{"formula": "vacancy on the C site near the SiO2-on-4H-SiC(1-100) interface", "case": "1.2 Å into the 4H-SiC from interface 2, at a site bonded to 4 Si", "xc": "HISS", "remark": "one site in one model; a metastable level in HSE06; the same calculation in HSE06 missed its lab check", "transition level above valence band of 4H-SiC (+1/0) [eV]": 1.73, "transition level above valence band of 4H-SiC (0/-1) [eV]": 3.40}
{"formula": "near-interfacial C_i defect in the Al2O3-on-4H-SiC(0001) structure", "case": "0.6 Å into the amorphous Al2O3 from interface 2, the C face, (000-1), of 4H-SiC against Al2O3, bonded to 1 C + 1 O at charge +2, bonded to 1 Al + 1 C + 1 O at charge -4", "xc": "HSE06", "remark": "one site in one model; a metastable level; the glass itself may hold the carrier; includes a wider rearrangement of the stack; not converged with the cell's size; this method missed its lab check", "transition level above valence band of 4H-SiC (-2/-3) [eV]": 2.14, "transition level below conduction band of 4H-SiC (-2/-3) [eV]": 1.00, "transition level above valence band of amorphous Al2O3 (-2/-3) [eV]": 4.52, "transition level below conduction band of amorphous Al2O3 (-2/-3) [eV]": 0.91}